Crystal & Symmetry & System & Theory & Result \\
\hline
Ca$_{0.125}$Sr$_{0.875}$V$_{4}$O$_{9}$ & #85 & random alloy & r2SCAN+U & mean nearest neighbour distances (Ca–O) 2.47 Å; mean nearest neighbour distances (Sr–O) 2.57 Å \\
LuNi$_{0.5}$Rh$_{0.5}$O$_{3}$ & #62 & random alloy & r2SCAN+U & mean nearest neighbour distances (Ni–O) 2.02 Å; mean nearest neighbour distances (Rh–O) 2.01 Å \\
Fe$_{0.5}$Cd$_{0.5}$Pt & #123 & random alloy & r²SCAN & mean nearest neighbour distances (Fe–Fe) 2.79 Å; mean nearest neighbour distances (Fe–Cd) 2.93 Å; mean nearest neighbour distances (Fe–Pt) 2.74 Å; mean nearest neighbour distances (Cd–Cd) 2.90 Å; mean nearest neighbour distances (Cd–Pt) 2.81 Å \\
Cu$_{2}$Zn$_{0.75}$Fe$_{0.25}$SnS$_{4}$ & #121 & random alloy & r²SCAN & mean nearest neighbour distances (Zn–S) 2.35 Å; mean nearest neighbour distances (Fe–S) 2.32 Å \\
Nb3Te2S2 & P63/m & random alloy & r2SCAN+rVV10 & mean nearest neighbour distances (Nb–Te) 2.83 Å; mean nearest neighbour distances (Nb–S) 2.59 Å \\
Al$_{3.5}$Ir$_{0.5}$C$_{3}$ & #166 & random alloy & r²SCAN & mean nearest neighbour distances (Al–C) 2.06 Å; mean nearest neighbour distances (Ir–C) 2.21 Å \\
Zr$_{0.75}$Hf$_{0.25}$O$_{2}$ & #14 & random alloy & r²SCAN & mean nearest neighbour distances (Zr–O) 2.16 Å; mean nearest neighbour distances (Hf–O) 2.15 Å \\
Hg$_{0.743}$Cd$_{0.257}$Te & #216 & random alloy & r2SCAN+rVV10 & mean nearest neighbour distances (Hg–Te) 2.83 Å; mean nearest neighbour distances (Cd–Te) 2.82 Å \\
V$_{0.5}$Cr$_{0.5}$B$_{2}$ & #191 & random alloy & r²SCAN & mean nearest neighbour distances (V–B) 2.30 Å; mean nearest neighbour distances (Cr–B) 2.30 Å \\
Y$_{0.25}$La$_{0.75}$B$_{6}$ & #221 & random alloy & r²SCAN & mean nearest neighbour distances (Y–B) 3.03 Å; mean nearest neighbour distances (La–B) 3.04 Å \\
La$_{0.75}$Y$_{0.25}$NbO$_{4}$ & #15 & random alloy & r²SCAN & mean nearest neighbour distances (La–O) 2.50 Å; mean nearest neighbour distances (Y–O) 2.40 Å \\
Hf$_{0.5}$Sc$_{0.5}$Ge$_{2}$ & #63 & random alloy & r²SCAN & mean nearest neighbour distances (Hf–Ge) 2.89 Å; mean nearest neighbour distances (Sc–Ge) 2.89 Å \\